Computed values

| compound | symmetry | method | average volume per atom [Å³/atom] |
|---|---|---|---|
| La2 Mn1 O6 Ru1 | #14 | r2SCAN | 12.3 |